Calculated properties

Q: What does r2SCAN + Landauer transport give for Cl at the grain boundary of a Σ3 (112)[1-10] symmetric tilt bicrystal of fcc Cu (substituting for Cu, 6.39 solute atoms per nm²) (remark: this method missed its lab check on pure metals' clean boundaries; the solute changed the boundary's structure; may not be converged)?
A: The RA_doped − RA_clean is 0.892 fΩ m², the specific resistance (resistance × area) is 0.997 fΩ m², the average reflection probability R is 52.9 % and the G/A (Landauer) is 0.5306 ×10¹⁵ S/m².